First-principles data

## MnGa2BiO8 (space group No. 65)
optB86b-vdW+U results
calculated Eg: 0.00 eV

## MoCo2 (space group No. 141), fixed TaCo2 cell
PBEsol results
total magnetic moment per atom: 0.22 μ_B/atom

## WMo2Ni2 (space group No. 107), uniaxial [001] strain of -2.4%
r2SCAN results
average strain perpendicular to the loading direction: 0.678 %

## CrPd2 (space group No. 11), biaxially strained by -1.2% in the (001) plane
PBEsol results
D(E) averaged from about 0.4 eV below to about 0.4 eV above EF: 1.129 states/eV per atom
maximum site-projected spin moment: 2.740 μ_B
energy difference ΔE with respect to the unstrained lattice: 3.089 meV per atom
average in-plane stress (σxx + σyy)/2 (tensile > 0): -2.918 GPa

## BeMn2Se2Te (space group No. 156)
r2SCAN results
remark: not the ground state
total magnetic moment per atom: 1.67 μ_B/atom

## aluminum niobate (space group No. 18), ε_biax = +1% in the (100) plane, all other strains zero
PBEsol results
calculated Eg: 2.26 eV

## ZrPd2Ga (space group No. 194)
PBEsol results
formation energy from the elements: -0.78 eV/atom

## Ta2FeCo2 (space group No. 71)
SevenNet-l3i5 (machine-learned potential) results
atomic volume: 13.8 A^3/atom

## FeV2S4 (space group No. 12)
r2SCAN results
D(E) averaged from about 0.2 eV below to about 0.2 eV above EF: 0.420 states/eV per atom
spin polarization ratio near the Fermi energy: -33.22 %
maximum site-projected spin moment: 3.093 μ_B

## NiPtIr6 (space group No. 129)
PBEsol results
D(E) averaged from about 0.4 eV below to about 0.4 eV above EF: 1.285 states/eV per atom
spin polarization ratio near the Fermi energy: -0.94 %
maximum site-projected spin moment: 0.287 μ_B

## TiMo (space group No. 12)
PET-OMAD-S (machine-learned potential) results
Voigt–Reuss–Hill shear modulus: 48.62 GPa
E_VRH: 132.8 GPa
isotropic Poisson ratio (VRH): 0.366
polycrystalline longitudinal sound velocity: 5.457 km s⁻¹
speed of sound (shear waves, polycrystal): 2.510 km s⁻¹
ΘD (elastic): 337.9 K

## MgZrCu4 (space group F-43m)
mBEEF results
calculated Eg: 0.00 eV

## ordered TiTa0.5Nb2.5 (space group No. 131), fixed Ti2TaMo5 cell
r2SCAN results
mean NN distance: 2.741 Å
average distance from the Nb site to its 8 nearest neighbors: 2.744 Å

## ordered Ba0.5Ca0.5N2 (space group No. 5), +4.5% shear deformation between [001] and [010]
r2SCAN results
calculated Eg: 0.00 eV

## Nb4Mo3Ru (space group No. 47), biaxially strained by +1% in the (001) plane
r2SCAN results
atomic volume: 16.6 A^3/atom

## C10H10Br4 (space group No. 14), P = 4 GPa
r2SCAN+D3(BJ) results
d_max from Br to its first coordination shell: 1.982 Å
relative volume change: -15.60 %